| formula | space group | case | functional | surface energy per unit area [J m-2] |
|---|---|---|---|---|
| YZrCo7 | R-3m | (10-11) surface, another cut | r²SCAN | 2.06 |
| Cu<sub>8</sub>HfMg<sub>3</sub> (10-11) | P3m1 | - | r²SCAN | 1.57 |